Computed values

Task: estimate the r²SCAN + SOC result for p-type conduction in orthorhombic thallium monobromide.
Answer: max. power factor/τ (Seebeck magnitude ≥ 100 μV/K, T = 300 K) 5.5 ×10¹⁰ W/(m K² s) and max. power factor/τ (Seebeck magnitude ≥ 100 μV/K, T = 600 K) 24 ×10¹⁰ W/(m K² s)

Q: What does HSE06 + SOC give for p-type conduction in Ba3SrSn2O6 (P-3m1)?
A: The peak thermoelectric power factor per relaxation time at 300 K is 3.8 ×10¹⁰ W/(m K² s), the peak thermoelectric power factor per relaxation time at 600 K is 9.6 ×10¹⁰ W/(m K² s) and the peak thermoelectric power factor per relaxation time at 900 K is 15 ×10¹⁰ W/(m K² s).